Calculated properties

Task: estimate the PBEsol result for randomly placed S atoms on W sites in W [Im-3m] (3.0 per 100 lattice sites).
Answer: RMS atomic displacement from lattice sites 0.07 angstrom and largest principal strain against the perfect crystal at equal volume, in any cell, uncertain by up to 2 points 0.1 %